Simulation summary

C$_{10}$H$_{10}$Cl$_{2}$N$_{2}$OS (space group P$\bar{1}$, triclinic); r²SCAN+rVV10; electron density of states mass 7.2 m_e; effective density of conduction states at 300 K 4.9e+20 per cm³; distance to the next conduction band 0.08 eV; hole mass 25 m_e; hole density of states mass 15 m_e; effective density of valence states at 300 K 1.5e+21 per cm³
CsGdCr2O8 (space group P-3m1); DFT (r2SCAN); electron density of states mass 3.1 m_e; effective density of conduction states at 300 K 1.4e+20 per cm³; distance to the next conduction band of its spin 0.00 eV; hole mass 5.7 m_e; hole density of states mass 7.1 m_e; effective density of valence states at 300 K 4.7e+20 per cm³
Ba$_{2}$BrCl$_{3}$ (space group P$\bar{4}$m2, tetragonal); r²SCAN+rVV10; electron density of states mass 2.0 m_e; effective density of conduction states at 300 K 6.9e+19 per cm³; distance to the next conduction band 0.00 eV; hole mass 1.6 m_e; hole density of states mass 6.4 m_e; effective density of valence states at 300 K 4.1e+20 per cm³
AlBa$_{2}$LaSe$_{5}$ (space group Cmc2$_{1}$, orthorhombic); r²SCAN+rVV10; electron density of states mass 0.90 m_e; effective density of conduction states at 300 K 2.1e+19 per cm³; distance to the next conduction band 0.08 eV; hole mass 0.90 m_e; hole density of states mass 1.4 m_e; effective density of valence states at 300 K 4.2e+19 per cm³
BeKP (space group C2/m, monoclinic); DFT (r2SCAN); electron density of states mass 4.6 m_e; effective density of conduction states at 300 K 2.5e+20 per cm³; distance to the next conduction band 0.08 eV; hole mass 0.54 m_e; hole density of states mass 3.5 m_e; effective density of valence states at 300 K 1.6e+20 per cm³
BaHgNiF6 (space group P-31c); r²SCAN+U; electron density of states mass 0.54 m_e; effective density of conduction states at 300 K 1e+19 per cm³; distance to the next conduction band of its spin 0.48 eV; distance to the conduction bottom of the other spin 0.04 eV; hole mass 44 m_e; hole density of states mass 31 m_e
BaPb2(BO3)2 (space group P-3); r²SCAN+rVV10; electron density of states mass 2.5 m_e; effective density of conduction states at 300 K 9.9e+19 per cm³; distance to the next conduction band 1.00 eV; hole mass 4.7 m_e; hole density of states mass 14 m_e; effective density of valence states at 300 K 1.3e+21 per cm³
YPuCl6 (space group C2); r²SCAN+rVV10; electron density of states mass 17 m_e; effective density of conduction states at 300 K 1.7e+21 per cm³; distance to the next conduction band of its spin 0.07 eV; distance to the conduction bottom of the other spin 1.54 eV; hole density of states mass 26 m_e; effective density of valence states at 300 K 3.2e+21 per cm³
KAgSrCl4 (space group P21/m); r²SCAN+rVV10; electron density of states mass 0.48 m_e; effective density of conduction states at 300 K 8.3e+18 per cm³; distance to the next conduction band 1.43 eV; hole mass 2.3 m_e; hole density of states mass 6.1 m_e; effective density of valence states at 300 K 3.8e+20 per cm³
AuO$_{3}$Y (space group P2$_{1}$/m, monoclinic); DFT (r2SCAN); electron density of states mass 2.0 m_e; effective density of conduction states at 300 K 7e+19 per cm³; distance to the next conduction band 1.37 eV; hole mass 1.7 m_e; hole density of states mass 2.2 m_e; effective density of valence states at 300 K 7.9e+19 per cm³
Tl2CaCdF6 (space group P4/mmm); DFT (r2SCAN); electron density of states mass 0.58 m_e; effective density of conduction states at 300 K 1.1e+19 per cm³; distance to the next conduction band 2.27 eV; hole mass 1.0 m_e; hole density of states mass 2.2 m_e; effective density of valence states at 300 K 8.3e+19 per cm³
AmCl$_{8}$Cs$_{2}$ (space group C2/m, monoclinic); r²SCAN+rVV10; electron density of states mass 14 m_e; effective density of conduction states at 300 K 1.3e+21 per cm³; distance to the next conduction band of its spin 0.00 eV; hole mass 2.6 m_e; hole density of states mass 6.7 m_e; effective density of valence states at 300 K 4.4e+20 per cm³